First-principles data

SG4 gives rhombohedral B2 P1 Sb1 in R3m, No. 160 a C44 of 93.57 GPa, a Voigt-Reuss-Hill Poisson ratio ν_VRH of 0.196, an empirical-model Hv of 15.18 GPa, a longitudinal sound speed in the polycrystalline material of 7.306 km/s, a transverse wave speed cT in a polycrystalline solid of 4.494 km/s and a θD^el of 604.9 K. PET-OMat-S (machine-learned potential) gives AlB2-type TaB2 a C44 of 223.7 GPa, a Voigt-Reuss-Hill Poisson ratio ν_VRH of 0.221, a longitudinal sound speed in the polycrystalline material of 6.781 km/s, a transverse wave speed cT in a polycrystalline solid of 4.058 km/s and a θD^el of 637.7 K. In experiments on it, the Debye temperature is 545 K. SevenNet-l3i5 (machine-learned potential) gives AuAg4 in I4/m a C44 of 29.29 GPa, a Voigt-Reuss-Hill Poisson ratio ν_VRH of 0.398, a longitudinal sound speed in the polycrystalline material of 3.383 km/s, a transverse wave speed cT in a polycrystalline solid of 1.393 km/s and a θD^el of 178.8 K. PET-MAD-S 1.6 (machine-learned potential) predicts that rhombohedral Mg1 Pb3 S2 Se2 in R3m, No. 160 has a C44 of 38.55 GPa, a Voigt-Reuss-Hill Poisson ratio ν_VRH of 0.294, a longitudinal sound speed in the polycrystalline material of 3.611 km/s, a transverse wave speed cT in a polycrystalline solid of 1.952 km/s and a θD^el of 219.5 K. PET-OMat-S (machine-learned potential) gives trigonal Ac1 Li2 Na1 P2 in P-3m1, No. 164 a C44 of 43.93 GPa, a Voigt-Reuss-Hill Poisson ratio ν_VRH of 0.178, a longitudinal sound speed in the polycrystalline material of 4.801 km/s, a transverse wave speed cT in a polycrystalline solid of 3.005 km/s and a θD^el of 361.0 K. DFT-PBEsol predicts that cubic O1 Ti1 Y3 in Pm-3m, No. 221 (cell parameters taken from Y3ZrO) has a C44 of 55.00 GPa, a largest single-site spin moment (m_max) of 0.667 μ_B, a Voigt-Reuss-Hill Poisson ratio ν_VRH of 0.255, a longitudinal sound speed in the polycrystalline material of 4.804 km/s, a transverse wave speed cT in a polycrystalline solid of 2.754 km/s and a θD^el of 326.8 K. PET-OMAD-S (machine-learned potential) gives rhombohedral Al2 As3 In5 Sb4 in R3m, No. 160 a C44 of 18.79 GPa, a Voigt-Reuss-Hill Poisson ratio ν_VRH of 0.299, an empirical-model Hv of 3.317 GPa, a longitudinal sound speed in the polycrystalline material of 3.818 km/s, a transverse wave speed cT in a polycrystalline solid of 2.043 km/s and a θD^el of 218.2 K. MACE-MPA-0 (machine-learned potential) gives tetragonal Al2 Ir3 Mn1 in P4/mmm, No. 123 (remark: not the ground state) a C44 of 140.4 GPa, a Voigt-Reuss-Hill Poisson ratio ν_VRH of 0.314, a longitudinal sound speed in the polycrystalline material of 5.406 km/s, a transverse wave speed cT in a polycrystalline solid of 2.817 km/s and a θD^el of 391.5 K. PET-OMat-S (machine-learned potential) gives tetragonal B1 Ca1 Pt3 in P4mm, No. 99 a C44 of 23.80 GPa, a Voigt-Reuss-Hill Poisson ratio ν_VRH of 0.377, a longitudinal sound speed in the polycrystalline material of 3.999 km/s, a transverse wave speed cT in a polycrystalline solid of 1.775 km/s and a θD^el of 236.3 K. GFN1-xTB (tight binding) gives tetragonal Pd8 Rh1 in I4/mmm, No. 139 a C44 of 17.43 GPa, a Voigt-Reuss-Hill Poisson ratio ν_VRH of 0.463, a longitudinal sound speed in the polycrystalline material of 3.834 km/s, a transverse wave speed cT in a polycrystalline solid of 1.012 km/s and a θD^el of 137.4 K. MACE-MPA-0 (machine-learned potential) predicts that CdAuSb in P63mc (on the lattice of MgAuSb) has a C44 of 14.78 GPa and a Voigt-Reuss-Hill Poisson ratio ν_VRH of 0.447. Stillinger-Weber (force field) predicts that rhombohedral Cd2 S3 Te1 Zn2 in R3m, No. 160 has a C44 of 26.23 GPa, a Voigt-Reuss-Hill Poisson ratio ν_VRH of 0.327, a longitudinal sound speed in the polycrystalline material of 5.067 km/s, a transverse wave speed cT in a polycrystalline solid of 2.568 km/s and a θD^el of 297.0 K. PET-OMAD-S (machine-learned potential) predicts that rhombohedral B2 Ga2 N3 P1 in R3m, No. 160 has a C44 of 94.95 GPa, a Voigt-Reuss-Hill Poisson ratio ν_VRH of 0.335, an empirical-model Hv of 10.92 GPa, a longitudinal sound speed in the polycrystalline material of 7.775 km/s, a transverse wave speed cT in a polycrystalline solid of 3.875 km/s and a θD^el of 599.0 K. SevenNet-l3i5 (machine-learned potential) gives tetragonal Ir5 Ni4 in I4/mmm, No. 139 a C44 of 146.9 GPa, a Voigt-Reuss-Hill Poisson ratio ν_VRH of 0.316, a longitudinal sound speed in the polycrystalline material of 4.792 km/s, a transverse wave speed cT in a polycrystalline solid of 2.485 km/s and a θD^el of 351.4 K. MACE-MPA-0 (machine-learned potential) predicts that trigonal Al1 As3 In3 N1 in P3m1, No. 156 has a C44 of 22.35 GPa, a Voigt-Reuss-Hill Poisson ratio ν_VRH of 0.329, an empirical-model Hv of 3.929 GPa, a longitudinal sound speed in the polycrystalline material of 4.404 km/s, a transverse wave speed cT in a polycrystalline solid of 2.224 km/s and a θD^el of 257.1 K. PET-OMat-S (machine-learned potential) predicts that trigonal C1 Lu2 in P-3m1, No. 164 (cell parameters taken from Sc2C) has a C44 of 12.57 GPa and a Voigt-Reuss-Hill Poisson ratio ν_VRH of 0.364. PET-MAD-S 1.6 (machine-learned potential) predicts that Nb3Au2 in I4/mmm has a C44 of 45.92 GPa, a Voigt-Reuss-Hill Poisson ratio ν_VRH of 0.365, a longitudinal sound speed in the polycrystalline material of 4.043 km/s, a transverse wave speed cT in a polycrystalline solid of 1.865 km/s and a θD^el of 239.6 K. DFT-PBEsol predicts that rhombohedral F6 K1 U1 in R-3, No. 148 has a C44 of 4.20 GPa, a Voigt-Reuss-Hill Poisson ratio ν_VRH of 0.285, a longitudinal sound speed in the polycrystalline material of 2.005 km/s, a transverse wave speed cT in a polycrystalline solid of 1.100 km/s and a θD^el of 142.5 K. DFT-HSE06 predicts that cubic Ag1 Ti1 Zn2 in Fm-3m, No. 225 has a C44 of 69.57 GPa, a Voigt-Reuss-Hill Poisson ratio ν_VRH of 0.328, a longitudinal sound speed in the polycrystalline material of 4.649 km/s, a transverse wave speed cT in a polycrystalline solid of 2.350 km/s and a θD^el of 314.9 K. DFT-PBEsol predicts that tetragonal Ge2 Mn1 V1 Zr2 in P-4m2, No. 115 (remark: doubtful) has a C44 of 77.56 GPa and a Voigt-Reuss-Hill Poisson ratio ν_VRH of 0.289. DFT (LDA) gives GaNi2Al in Fm-3m a C44 of 120.3 GPa and a Voigt-Reuss-Hill Poisson ratio ν_VRH of 0.340. rVV10 gives rhombohedral Fe2 Sb3 in R-3c, No. 167 (remark: doubtful) a C44 of 82.65 GPa, an element-resolved orbital moment for the most magnetic element of 0.048 μ_B, a Voigt-Reuss-Hill Poisson ratio ν_VRH of 0.300, a longitudinal sound speed in the polycrystalline material of 4.351 km/s, a transverse wave speed cT in a polycrystalline solid of 2.325 km/s and a θD^el of 283.7 K. MACE-MPA-0 (machine-learned potential) gives tetragonal Ni4 Ta1 in I4/m, No. 87 a C44 of 117.5 GPa, a Voigt-Reuss-Hill Poisson ratio ν_VRH of 0.326, a longitudinal sound speed in the polycrystalline material of 5.161 km/s, a transverse wave speed cT in a polycrystalline solid of 2.624 km/s and a θD^el of 381.0 K. PET-OMAD-S+D3(BJ) (machine-learned potential) gives tetragonal Be1 Cu2 Ge1 Te4 in I-4, No. 82 a C44 of 37.69 GPa, a Voigt-Reuss-Hill Poisson ratio ν_VRH of 0.311, a longitudinal sound speed in the polycrystalline material of 4.017 km/s, a transverse wave speed cT in a polycrystalline solid of 2.105 km/s and a θD^el of 242.2 K. SevenNet-0 (machine-learned potential) predicts that Co8RuIr in P3m1 has a C44 of 39.03 GPa, a Voigt-Reuss-Hill Poisson ratio ν_VRH of 0.386, a longitudinal sound speed in the polycrystalline material of 5.299 km/s, a transverse wave speed cT in a polycrystalline solid of 2.284 km/s and a θD^el of 337.7 K. DFT-r2SCAN gives HgCd3S3Te in R3m a C44 of 12.77 GPa, a Voigt-Reuss-Hill Poisson ratio ν_VRH of 0.372, a longitudinal sound speed in the polycrystalline material of 3.604 km/s, a transverse wave speed cT in a polycrystalline solid of 1.628 km/s and a θD^el of 180.4 K. SevenNet-0 (machine-learned potential) predicts that trigonal Al9 Cu4 Rh2 in P-3m1, No. 164 has a C44 of 23.65 GPa, a Voigt-Reuss-Hill Poisson ratio ν_VRH of 0.400, a longitudinal sound speed in the polycrystalline material of 5.390 km/s, a transverse wave speed cT in a polycrystalline solid of 2.197 km/s and a θD^el of 299.2 K. MACE-MPA-0 (machine-learned potential) gives Co2PdSi2 in P4/mbm a C44 of 62.66 GPa, a Voigt-Reuss-Hill Poisson ratio ν_VRH of 0.346, a longitudinal sound speed in the polycrystalline material of 6.002 km/s, a transverse wave speed cT in a polycrystalline solid of 2.914 km/s and a θD^el of 429.9 K. DFT-PBEsol gives wurtzite CdO in P63mc, No. 186 (starting from the wurtzite structure) a C44 of 17.67 GPa, a Voigt-Reuss-Hill Poisson ratio ν_VRH of 0.426, a longitudinal sound speed in the polycrystalline material of 4.352 km/s, a transverse wave speed cT in a polycrystalline solid of 1.565 km/s and a θD^el of 208.7 K. In the lab, CdO (Fm-3m) shows a Debye temperature of 450 K. MACE-MPA-0 (machine-learned potential) gives tetragonal Co4 Ga1 Mg3 in P4/mmm, No. 123 (cell parameters taken from Mg3Rh4Ga) a C44 of 56.62 GPa, a Voigt-Reuss-Hill Poisson ratio ν_VRH of 0.275, a longitudinal sound speed in the polycrystalline material of 4.172 km/s, a transverse wave speed cT in a polycrystalline solid of 2.324 km/s and a θD^el of 312.9 K. PET-OMat-S (machine-learned potential) predicts that tetragonal Al4 Ga1 Rh1 Sc1 in P4/mmm, No. 123 has a C44 of 60.23 GPa, a Voigt-Reuss-Hill Poisson ratio ν_VRH of 0.249, a longitudinal sound speed in the polycrystalline material of 6.208 km/s, a transverse wave speed cT in a polycrystalline solid of 3.588 km/s and a θD^el of 460.6 K. PET-OMat-S (machine-learned potential) gives hexagonal La3 Sb5 Sc1 in P63/mcm, No. 193 a C44 of 26.71 GPa, a Voigt-Reuss-Hill Poisson ratio ν_VRH of 0.271, a longitudinal sound speed in the polycrystalline material of 3.822 km/s, a transverse wave speed cT in a polycrystalline solid of 2.143 km/s and a θD^el of 232.1 K.